[r²SCAN+rVV10] a-HfO2 with OH coverage of 6.7 nm⁻², N atom (bonded to 2 H and C, and to Hf of the surface) of intact adsorbed MeNH2, surface coverage 0.84 nm⁻² (remark: one small patch, and a learned potential made the glass): bond length N-H = 1.02 Å, bond length N-C = 1.47 Å, bond length N-Hf (to the surface) = 2.42 Å, height above the adsorbate-free surface's top heavy atom = -1.3 Å
[rev-vdW-DF2] α-cristobalite SiO2(101) surface with 4.9 single silanol groups per nm², band of the antisymmetric Ru-C stretch of CH bonded to two C and Ru (one mode per cell) at the reacting site before the step O-Ru(EtCp)* + N2H4 → O-Ru(NHNH2)* + EtCpH (earlier: Ru(EtCp)(dmpd) binds at O-H and loses dmpd as Hdmpd; dmpd = 2,4-dimethylpentadienyl), 1.6 nm² supercell (remark: such values missed their lab check in r2SCAN+rVV10; less sure, as it couples to atoms that were held): harmonic wavenumber = 486 cm-1